HSE06 hybrid DFT gives Rb2PoCl6(101) surface in I4/m (film thickness 6.0 Å) a theoretical minimum direct band gap of 4.675 eV.

r2SCAN meta-GGA gives Cd4SeTeS2 in Amm2 a theoretical band gap Eg of 0.76 eV.

HSE06 hybrid DFT predicts that Nb6VPd in I4/mmm has a DOS near EF (about ±0.4 eV) of 0.767 states/eV per atom.

HISS predicts that NaO2Cl(110) surface in C2/c (film thickness 12.9 Å) (remark: doubtful: it includes the strain energy of another functional's geometry) has a surface energy per unit area of 0.12 J/m2.

HSE12 gives a substitutional Na impurity at the Ag site (Na_Ag) (site 2 of 2) in MgAg2GeSe4 in I-4 (1 of 8 replaced) a theoretical widest band gap in the vicinity of the Fermi level of 2.088 eV and a theoretical HOMO-LUMO energy gap ΔEHL of 2.088 eV.

LDA (VWN) predicts that BaSrCaRuO6 in F-43m (remark: not the ground state; doubtful: it includes the strain energy of another functional's geometry) has a ΔH_mix relative to Ba2CaRuO6 (Fm-3m) and Sr2CaRuO6 (Fm-3m) of 2.833 meV/atom.

DFT-LDA predicts that Sc4SeS3Te2 in Cm (remark: doubtful: it includes the strain energy of another functional's geometry) has a ΔH_mix relative to Sc2Se2Te (R3m) and Sc2S2Te (R3m) of 7.611 meV/atom.

PET-OMAD-S (machine-learned potential) predicts that TaRh2Al(110) surface in P4/mmm (film thickness 10.2 Å) has a surface energy per unit area of 2.42 J/m2.

r²SCAN+SOC predicts that a substitutional Sb impurity at the As site (Sb_As) in Zr5Pb3As in P6_3/mcm (1 of 4 replaced) (remark: doubtful: it includes the strain energy of another functional's geometry) has a ΔE_sub of 1.58 eV.

rev-vdW-DF2+SOC gives VS2 in Cmce a net magnetic moment μ of 0.23 μ_B/atom.

HSE06 hybrid DFT predicts that Mg2Au2Ag(100) surface in P4/mbm (film thickness 11.2 Å) has a theoretical band gap Eg of 0.00 eV.

HISS predicts that AsP in P21/m has a DOS near EF (about ±0.4 eV) of 0.080 states/eV per atom.

HSE06 hybrid DFT gives a neutral In-on-Pd antisite defect (In_Pd) in PdNiCuIn2 in P3m1 (30 atoms per supercell) a DOS near EF (about ±0.4 eV) of 0.359 states/eV per atom.

SOGGA gives MgCd2S3 in Cm a theoretical widest band gap in the vicinity of the Fermi level of 1.689 eV and a theoretical HOMO-LUMO energy gap ΔEHL of 1.689 eV.

rev-vdW-DF2 predicts that HfSn2S5Se in Cm has an E_f of -0.84 eV per atom.

HSE06 hybrid DFT predicts that a neutral Hf-on-Pt antisite (site 1 of 3) in Ca2HfPt4Ga3 in P-4m2 (30-atom cell, from the pure elements) (remark: doubtful: it includes the strain energy of another functional's geometry) has a formation energy of 2.23 eV.